Calculated properties

Q: What does CCSD(T) with measured sublimation enthalpies give for the reaction Mo(N(CH3)2)4(g) + 4 BH3(g) → Mo(s) + 4 BH2N(CH3)2(g) + 2 H2(g)?
A: The reaction enthalpy at 298 K is -8.63 eV.

Task: estimate the ωB97M-V with measured sublimation enthalpies and rev-vdW-DF2's formation energy of the solid result for the balanced reaction 4 IrF6 + 10 SiH4 → Ir4Si5 + 5 SiF4 + 18 H2 + 4 HF (solid Ir4Si5, all other species gaseous) (remark: this method missed its lab check).
Answer: reaction enthalpy at 298 K -63.37 eV

Task: estimate the ωB97M-V with measured sublimation enthalpies result for the reaction Ru(tmm)(CO)3(g) + 26/9 O3(g) → Ru(s) + 4 CO2(g) + 3 CO(g) + 7/3 H2(g) + 2/3 H2O(g) (tmm: trimethylenemethane) (remark: this method missed its lab check).
Answer: reaction enthalpy at 298 K -22.89 eV

Task: estimate the CCSD(T) with measured sublimation enthalpies result for the reaction Pt(MeCp)(CH3)3(g) + 26 O3(g) → Pt(s) + 9 CO2(g) + 26 O2(g) + 8 H2O(g).
Answer: reaction enthalpy at 298 K -99.08 eV

Q: What does ωB97M-V with measured sublimation enthalpies and rev-vdW-DF2's formation energy of the solid give for the reaction TiCpCl3(g) + 7/2 SiH3CH3(g) → TiSi2(s) + 17/6 CH3CCH(g) + 3/2 SiCl2(g) + 22/3 H2(g) (remark: this method missed its lab check)?
A: The reaction enthalpy at 298 K is 8.14 eV.

Task: estimate the ωB97M(2) with measured sublimation enthalpies result for the reaction NiCp2(g) + 10 HCOOH(g) → Ni(s) + 20 CO(g) + 15 H2(g) (remark: the same calculation in ωB97M-V missed its lab check).
Answer: reaction enthalpy at 298 K 13.95 eV

Q: What does ωB97M(2) with measured sublimation enthalpies give for the reaction Ir(cod)Cp(g) + 67/4 O2(g) → Ir(s) + 12 CO2(g) + CO(g) + 17/2 H2O(g) (cod: 1,5-cyclooctadiene) (remark: the same calculation in ωB97M-V missed its lab check)?
A: The reaction enthalpy at 298 K is -71.49 eV.

Q: What does ωB97M(2) with measured sublimation enthalpies and rev-vdW-DF2's formation energy of the solid give for Ni(CO)4(g) + Al(CH3)3(g) → NiAl(s) + 4 CO(g) + 3 CH3(g) (remark: the same calculation in ωB97M-V missed its lab check)?
A: The reaction enthalpy at 298 K is 7.99 eV.

Q: What does ωB97M-V with measured sublimation enthalpies and rev-vdW-DF2's formation energy of the solid give for the reaction of 5 Ti(C6H6)2 with 3 SiH4, both gaseous, to give solid Ti5Si3 plus 10 C6H6 and 6 H2 in the gas phase (remark: this method missed its lab check)?
A: The reaction enthalpy at 298 K is -10.80 eV.

Q: What does ωB97M-V with measured sublimation enthalpies and rev-vdW-DF2's formation energy of the solid give for the reaction Ti(N(CH3)2)4(g) + SiH3N(CH3)2(g) → TiSi(s) + HN(CH3)2(g) + 4 CH3NCH2(g) + 3 H2(g) (remark: this method missed its lab check)?
A: The reaction enthalpy at 298 K is 3.97 eV.

Q: What does ωB97M(2) with measured sublimation enthalpies and rev-vdW-DF2's formation energy of the solid give for the reaction 1/2 [CoCl2]2(g) + 5/6 Si3H8(g) → CoSi2(s) + 1/2 SiCl4(g) + 10/3 H2(g) (remark: the same calculation in ωB97M-V missed its lab check)?
A: The reaction enthalpy at 298 K is -3.78 eV.

Task: estimate the ωB97M(2) with measured sublimation enthalpies and rev-vdW-DF2's formation energy of the solid result for the reaction Ni(CH2CHCH2)2(g) + 14/15 Si3H8(g) → NiSi2(s) + 4/5 SiH3CH2CHCH2(g) + 9/5 C2H4(g) + 29/15 H2(g) (remark: the same calculation in ωB97M-V missed its lab check).
Answer: reaction enthalpy at 298 K -1.33 eV

Q: What does ωB97M-V with measured sublimation enthalpies and rev-vdW-DF2's formation energy of the solid give for the reaction of MoBr4(g) with 3 SiH3Cl(g) to give MoSi2(s), SiBr4(g), 3 H2(g) and 3 HCl(g) (remark: this method missed its lab check)?
A: The reaction enthalpy at 298 K is -2.71 eV.

Q: What does CCSD(T) with measured sublimation enthalpies and rev-vdW-DF2's formation energy of the solid give for the reaction Ni(PF3)4(g) + SiH3Cl(g) → NiSi(s) + 4 PF3(g) + H2(g) + HCl(g)?
A: The reaction enthalpy at 298 K is 1.31 eV.

Q: What does CCSD(T) with measured sublimation enthalpies and rev-vdW-DF2's formation energy of the solid give for the reaction 9 Cu(hfac)(vtms)(g) + 67 [Al(CH3)2Cl]2(g) + 117/2 H2(g) → Cu9Al4(s) + 63 AlH(CH3)2(g) + 67 Al(CH3)Cl2(g) + 9 vtms(g) + 18 C2H2(g) + 18 CO(g) + 66 CH3(g) + 54 HF(g) (hfac: hexafluoroacetylacetonate, vtms: vinyltrimethylsilane, SiC5H12)?
A: The reaction enthalpy at 298 K is 259.07 eV.

Task: estimate the CCSD(T) with measured sublimation enthalpies and rev-vdW-DF2's formation energy of the solid result for the reaction ScCp3(g) + 63/5 Al(CH3)2Cl(g) → Al3Sc(s) + 33/10 AlCp(g) + 63/10 Al(CH3)Cl2(g) + 3/2 H2(g) + 87/5 CH3(g).
Answer: reaction enthalpy at 298 K 35.35 eV

Q: What does ωB97M(2) with measured sublimation enthalpies and rev-vdW-DF2's formation energy of the solid give for the reaction RhF6(g) + 2 Al(CH3)2Cl(g) + 3 H2(g) → RhAl(s) + Al(CH3)Cl2(g) + 3 CH3(g) + 6 HF(g) (remark: the same calculation in ωB97M-V missed its lab check)?
A: The reaction enthalpy at 298 K is -6.41 eV.

Task: estimate the ωB97M-V with measured sublimation enthalpies result for the reaction Co(Me-amd)2(g) + 2 HCHO(g) → Co(s) + 2 C2H2(g) + 4 HCN(g) + 2 CO(g) + 7 H2(g) (Me-amd: N,N'-dimethylacetamidinate) (remark: this method missed its lab check).
Answer: reaction enthalpy at 298 K 9.35 eV

Q: What does CCSD(T) with measured sublimation enthalpies give for the reaction W(C6H6)2(g) + 6 O2(g) → W(s) + C6H6(g) + 6 CO2(g) + 3 H2(g)?
A: The reaction enthalpy at 298 K is -27.38 eV.

Task: estimate the CCSD(T) with measured sublimation enthalpies and rev-vdW-DF2's formation energy of the solid result for the reaction 3 NiCp(NO)(g) + AlCl3(g) → Ni3Al(s) + 6 C2H2(g) + 3 CO(g) + 3/2 N2(g) + 3 HCl(g).
Answer: reaction enthalpy at 298 K 7.66 eV

Q: What does ωB97M(2) with measured sublimation enthalpies and rev-vdW-DF2's formation energy of the solid give for the reaction 3 Al(CH3CH(CH2)CH3)3(g) + 2 NiCp(NO)(g) → Ni2Al3(s) + 2 CpH(g) + 9 CH3C(CH2)CH3(g) + 7/2 H2(g) + 2 NO(g) (remark: the same calculation in ωB97M-V missed its lab check)?
A: The reaction enthalpy at 298 K is 5.59 eV.